With r2SCAN+rVV10 and PBEsol+U, we obtain for Cs$_2$MnP$_2$Se$_6$ (No. 14) an electronic part of the relative permittivity (ε$_{el}$) of 5.35, a phonon contribution to the static permittivity of 3.50, an optical index n of 2.31, a birefringence δ of 0.290, an electronic zero-frequency reflectivity R(0) of 0.157 and an electronic contribution to the polarizability of 46.3 Å³ per formula unit.